Calculated properties

DFT-r2SCAN gives Ba2ZnB6O12(-1 1 3) (P-1, no. 2) (O termination above O and O) a filled surface states above valence top of 0.76 eV, an empty surface states below conduction bottom of 0.16 eV and a tensile surface stress averaged over directions of -0.1 N/m.
DFT-r2SCAN gives the (1 0 0) surface plane of AgZrO(AsO4) (C2/c, no. 15) (O termination above O and AgZrOAs) a filled surface states above valence top of 0.25 eV and a tensile surface stress averaged over directions of 1.7 N/m.
DFT-r2SCAN gives the (0 0 1) surface plane of Ca2V2O7(O2) (C2/c, no. 15) (O termination above O) a filled surface states above valence top of 0.18 eV, an empty surface states below conduction bottom of 0.40 eV and a tensile surface stress averaged over directions of 0.5 N/m.
DFT-r2SCAN predicts that InAlP2(1 0 1) (I-42d, no. 122) (a half layer of P termination above In) has a filled surface states above valence top of 0.28 eV, an empty surface states below conduction bottom of 0.23 eV and a tensile surface stress averaged over directions of 1.9 N/m.
DFT-r2SCAN predicts that the (0 1 1) surface plane of rubidium arsenate (Rb3AsO4) (Pnma, no. 62) (Rb termination above RbO) has a filled surface states above valence top of 0.16 eV and a tensile surface stress averaged over directions of 0.3 N/m.
DFT-r2SCAN predicts that Sm3InS6(0 1 0) (Pnnm, no. 58) (Sm termination above S and S) (remark: 4f levels left out) has a filled surface states above valence top of 0.64 eV and a tensile surface stress averaged over directions of 0.3 N/m.
DFT-r2SCAN gives Ba2SrIn2O6(1 0 3) (I4/mmm, no. 139) (Ba termination above O) a filled surface states above valence top of 0.21 eV, an empty surface states below conduction bottom of 0.59 eV and a tensile surface stress averaged over directions of 0.7 N/m.
r²SCAN+rVV10 predicts that K2NdP2S7(0 0 1) (P2_1/c, no. 14) (S termination above S and K) (remark: 4f levels left out) has a filled surface states above valence top of 0.42 eV and a tensile surface stress averaged over directions of 0.1 N/m.
DFT-r2SCAN predicts that the (1 0 0) surface plane of scandium tungstate (Sc2W3O12) (Pbcn, no. 60) (O termination above O and WO) has a filled surface states above valence top of 0.35 eV and a tensile surface stress averaged over directions of 0.6 N/m.
DFT-r2SCAN gives Sr4AlTaO8(1 0 1) (Cmmm, no. 65) (Sr4AlTaO8 termination above Sr4AlTaO8) a filled surface states above valence top of 0.45 eV, an empty surface states below conduction bottom of 0.41 eV and a tensile surface stress averaged over directions of 2.0 N/m.
DFT-r2SCAN predicts that BaZr2F10(0 1 0) (C2/c, no. 15) (2 F termination above BaF2) has a filled surface states above valence top of 0.18 eV and a tensile surface stress averaged over directions of 0.3 N/m.
DFT-r2SCAN predicts that Ba3Si6O12N2(11-21) (P-3, no. 147) (N termination above SiO) has a filled surface states above valence top of 0.62 eV, an empty surface states below conduction bottom of 0.40 eV and a tensile surface stress averaged over directions of 1.6 N/m.
r²SCAN+U gives V3O5F3(0 1 0) (Cc, no. 9) (F termination above F and 2 O) a filled surface states above valence top of 0.36 eV and a tensile surface stress averaged over directions of -0.8 N/m.
DFT-r2SCAN gives Sr2YAlS5(0 1 0) (Cmc2_1, no. 36) (S termination above S) a filled surface states above valence top of 1.02 eV and a tensile surface stress averaged over directions of -0.4 N/m.
DFT-r2SCAN predicts that the (01-12) surface of Ba3HfSn2O9 (P-3m1) (ending in half a plane of O over BaSnO, 2 O and BaHfO) has a filled surface states above valence top of 0.50 eV and a tensile surface stress averaged over directions of 0.6 N/m.
DFT-r2SCAN predicts that CsBC3BrF9(2 1 0) (P2_13, no. 198) (F (out of CsBF2) termination above F (out of CF4), CF (out of C2F), F (out of 4 F), F, C, F (out of BF), B (out of BF), CsBr2F2, F, CF, 3 F (out of 4 F), C (out of C2F), CF3 (out of CF4), CsBF2, C2F2, CsBF (out of CsBF2) and CF4) has a filled surface states above valence top of 0.57 eV, an empty surface states below conduction bottom of 0.16 eV and a tensile surface stress averaged over directions of 0.0 N/m.
DFT-r2SCAN predicts that Ca3Sn2O7(1 1 0) (Cmc2_1, no. 36) (O (out of CaO) termination above Ca (out of CaO) and SnO2) has a filled surface states above valence top of 0.32 eV, an empty surface states below conduction bottom of 0.44 eV and a tensile surface stress averaged over directions of 1.0 N/m.
DFT-r2SCAN gives the (211) surface of MgIn2S4 (Fd-3m) (ending in half a plane of In2S4 over S) a filled surface states above valence top of 1.69 eV and a tensile surface stress averaged over directions of -0.9 N/m.
r²SCAN+U gives the (11-1) surface of NiSb2F8 (C2/c) (ending in half a plane of F over Sb) a filled surface states above valence top of 0.24 eV and a tensile surface stress averaged over directions of -0.2 N/m.
DFT-r2SCAN predicts that SrSnGeO5(1 0 0) (C2/c, no. 15) (O termination above O and SrSnGeO) has a filled surface states above valence top of 0.47 eV, an empty surface states below conduction bottom of 0.19 eV and a tensile surface stress averaged over directions of 2.0 N/m.
DFT-r2SCAN predicts that La2SiO4Se(0 1 0) (Pbcm, no. 57) (La termination above 2 O) has a filled surface states above valence top of 0.14 eV, an empty surface states below conduction bottom of 0.64 eV and a tensile surface stress averaged over directions of -0.7 N/m.
DFT-r2SCAN gives SrCa2V2O8(01-15) (R-3, no. 148) (O termination above O and O) a filled surface states above valence top of 0.39 eV and a tensile surface stress averaged over directions of 1.0 N/m.
r²SCAN+U predicts that SrMnSeO6(11-20) (P312, no. 149) (O termination above O and O) has a filled surface states above valence top of 0.95 eV, an empty surface states below conduction bottom of 0.28 eV and a tensile surface stress averaged over directions of 0.5 N/m.
DFT-r2SCAN predicts that BaRu2O6(11-20) (P-31m, no. 162) (2 O termination above O) has a filled surface states above valence top of 0.40 eV, an empty surface states below conduction bottom of 0.15 eV and a tensile surface stress averaged over directions of 0.4 N/m.